- 2H-molybdenum(IV) sulfide (space group P63/mmc), chlorine substitutional on sulfur (Cl_S): r2SCAN+rVV10 (remark: this charge state isn't settled) nearest-neighbour distance dNN of Cl (neighbour: Mo), charge -1 2.51 Å, distance of the Cl atom from the lattice site, charge -1 0.24 Å
- 2H-molybdenum diselenide, chlorine substitutional on selenium (Cl_Se): HSE06 nearest-neighbour distance dNN of Cl (neighbour: Mo), charge 0 2.46 Å, distance of the Cl atom from the lattice site, charge 0 0.07 Å, nearest-neighbour distance dNN of Cl (neighbour: Mo), charge -1 2.53 Å, distance of the Cl atom from the lattice site, charge -1 0.03 Å